Calculated properties

## lanthanum and hydrogen co-doped monoclinic HfO₂ (P21/c) with cation-site and anion-site dopant fractions of 3.12% and 1.56% respectively, no applied stress, one SQS realization with cell contents Hf₃₁LaO₆₃H
r2SCAN results
remark: not checked against measurements
calculated VBM–CBM gap (counting any defect levels): 4.6 eV